First-principles data

m-HfO2(-111), clean surface, reaction Hf* + HCOOH(g) → Hf(HCOO)* + H* (on O) at a top Hf atom (originally bonded to 6 O), 1.31 nm² supercell by HSE06-D3(BJ)//r2SCAN+rVV10 (remark: not checked against measurements) → reaction energy of the ligand's uptake -2.83 eV
amorphous-phase Al2O3, θ(F) = 7.2 nm⁻², reaction Al(HCOO)2* + F* + HCOOH(g) → Al(HCOO)3* + HF(g) at a top Al atom (originally bonded to 2 O and 2 F), 1.11 nm² supercell by ωB97M-V//r2SCAN+rVV10 (remark: not checked against measurements; a state may be metastable; one patch of a glass that a learned potential made; the surface is metastable, as it has a lower form) → reaction energy of the ligand's uptake -0.20 eV